First-principles data

crystal & system & method & remark & result \\
\hline
a Se vacancy with added 2 F near the interface of amorphous HfO2 on monolayer WSe2 & 1.6 Å into the monolayer WSe2 from interface 1 & HSE06+D3(BJ) & one site in one model; one charge is only metastable; this method missed its lab check & transition level above valence band of monolayer WSe2 (-2/-3) 1.85 eV; transition level above valence band of monolayer WSe2 (-3/-4) 1.90 eV \\
an O dangling bond (backed by one Al) near the interface of amorphous Al2O3 on monolayer WSe2 & 1.2 Å into the amorphous Al2O3 from interface 2 & TASK & one site in one model; one charge is only metastable; the defect moves or rebonds away from this site; the same calculation in HSE06 missed its lab check & transition level above valence band of monolayer WSe2 (0/-1) -1.90 eV \\